First-principles data

crystal	system	theory	remark	E_a (from the adsorbed state) [eV]	energy of the activated complex with the isolated reactants taken as zero [eV]	ΔE‡_rev (adsorbed products → TS) [eV]	overall barrier E_b (biggest climb from any state to a downstream state, up to and including desorption) [eV]
a-InGaZnO₄ at a surface coverage of 6.9 OH/nm²	reaction O-H* + ZnMe2 → O-ZnMe* + CH4 (first ligand exchange), simulation cell of area 1.16 nm²	rev-vdW-DF2//r2SCAN+rVV10	r2SCAN+rVV10 missed its lab check on barriers; one patch of a glass that a learned potential made	0.56	-0.16	1.19	0.56